DFT (r2SCAN) run on trigonal CaPt2SrZn2 (#164) finished: states at the Fermi level = 0.35 per eV per atom
DFT (r2SCAN) run on orthorhombic Au3Lu (#59) finished: states at the Fermi level = 0.33 per eV per atom
DFT (r2SCAN) run on orthorhombic AsLaO2Ti (#63) finished: states at the Fermi level = 0.012 per eV per atom
DFT (r2SCAN) run on monoclinic Nb2Ta8Zr (#12) finished: states at the Fermi level = 1.40 per eV per atom
DFT (r2SCAN) run on cubic Cu6FeGeSe8 (#216) finished: states at the Fermi level = 0.65 per eV per atom
DFT (r2SCAN) run on orthorhombic IrNb2Ru5 (#55) finished: states at the Fermi level = 0.99 per eV per atom
DFT (r2SCAN) run on rhombohedral AsCaHfP (#160) finished: states at the Fermi level = 0.11 per eV per atom
DFT (r2SCAN) run on monoclinic B5Pr2 (#15) finished: states at the Fermi level = 0.26 per eV per atom
DFT (r2SCAN) run on tetragonal AlNi4Sc5 (#123) finished: states at the Fermi level = 0.63 per eV per atom
DFT (r2SCAN) run on rhombohedral Co6CuPt12 (#148) finished: states at the Fermi level = 0.77 per eV per atom
DFT (r2SCAN) run on orthorhombic AsNi3 (#63) finished: states at the Fermi level = 0.70 per eV per atom
DFT (r2SCAN) run on monoclinic Au2Cu3Sc4 (#12) finished: states at the Fermi level = 0.58 per eV per atom